First-principles data

compound & space group & system & method & remark & result \\
\hline
a Ga vacancy near the interface of pseudomorphic Al0.5Ga0.5N on GaN(0001) & - & 3.6 Å into the GaN from interface 1, the Ga face, (0001), of GaN against Al0.5Ga0.5N, at a site bonded to 4 N & HISS & one site in one model; a metastable level in HSE06; the defect moves or rebonds away from this site; a broken-symmetry spin state; the same calculation in HSE06 missed its lab check & ε(+2/+1) − E_VBM, GaN 0.33 eV \\
cubic gallium arsenide & - & Be_Ga-Si_Ga associate, lowest formation energy configuration for each q & HSE & - & P_min (q = 0), lowest principal value of the elastic dipole tensor P_ij (P > 0 for expansion) -7.6 eV; median of the three elastic dipole tensor eigenvalues for the defect with charge 0 (positive when the crystal tends to expand) -7.6 eV; largest principal value of the elastic dipole tensor in charge state 0 (positive for lattice expansion) -7.5 eV \\
cation-codoped polar orthorhombic ZrO₂ containing Ca (6.25% of cation sites) and Mo (6.25% of cation sites) & - & 0 GPa, one Zr₂₈Ca₂Mo₂O₆₄ quasirandom supercell, spatially uniform +P to −P switching, cross-plane oxygen motion through Pbcm & GGA-PBEsol & the same calculation in r2SCAN+rVV10 missed its lab check; real films switch at far lower fields & forward intrinsic coercive field (maximum-slope estimate from the switching path) 14.5 MV/cm; intrinsic switching field from the maximum slope of the energy path, backward 14.0 MV/cm \\
Si & Fd-3m & interstitial Ru at the Frank partial of interstitial type, Burgers vector 1/3⟨111⟩, line along ⟨110⟩, fault plane (111), core structure: 5/7 ring, with every atom fourfold, one defect per 15.4 Å of line & HSE06 on r²SCAN geometries & not checked against measurements & thermodynamically stable defect charge state at the core, midgap Fermi level 0.00 e; stable q (bulk site, E_F − E_V = E_g/2) 0.00 e; charge transition level ε(+1/0) in the bulk, relative to the VBM 0.12 eV; charge transition level ε(0/-1) in the bulk, relative to the VBM 1.14 eV \\
non-centrosymmetric orthorhombic HfO₂ (Pca2_1) with a cation-site La fraction of 12.5%, a compensating O-site vacancy fraction of 3.12% and the dopants filling neighbouring cation sheets one at a time perpendicular to the a direction & - & Hf₂₈La₄O₆₂ cell at zero stress, coherent polarization reversal along the Pbcm pathway, O ions moving across the cation planes & LDA & not checked against measurements; includes an atom's hop to another site & polarization switching barrier 171.6 meV per formula unit; E_reversed − E_initial (dopants fixed in place) 0.0 meV per formula unit; P_sp (half the switching charge along c) 62.9 μC/cm2 \\
bare GaP(110) surface & - & etch step *PH + HCl(g) → Cl (on 1 Ga) + *PH-H (HCl splitting its H-Cl bond; once the site has reacted with 1 HCl), periodic surface cell, 1.25 nm² in area & r²SCAN+rVV10 & not checked against measurements & adsorption energy of the reactant in the initial state, negative when bound -0.85 eV; reaction energy referenced to the separated reactants -0.56 eV \\
Hf₂Si₂O₅N₂ glass & - & reaction Hf-N + HCl → Hf-Cl + H-N of one molecule with one Hf-N bond, at one 2.06 Å bond picked for a low product, with the attacked Hf bonded to 5 O and 1 N, and the leaving N to 1 Si and 2 Hf at angles of 100° and 120° to the bond & PBE0-D3(BJ) on r²SCAN+rVV10 geometries & a learned potential made the glass; the molecule falls apart with no barrier; the attacked bond doesn't fully break & calculated E_g(Γ) of the product cell 5.48 eV \\
gaseous ScCl3(OMe2) & - & name: trichloro(dimethyl ether)scandium & binary-encounter-Bethe (BEB) theory on G0W0 levels//ωB97X-D3(BJ) & not checked against measurements & σ_ion (total, electron impact, 12 eV) 0.339 Å²; σ_ion (total, electron impact, 15 eV) 3.20 Å²; σ_ion (total, electron impact, 20 eV) 8.04 Å²; σ_ion (total, electron impact, 30 eV) 14.8 Å²; σ_ion (total, electron impact, 50 eV) 20.2 Å²; σ_ion (total, electron impact, 70 eV) 21.3 Å² \\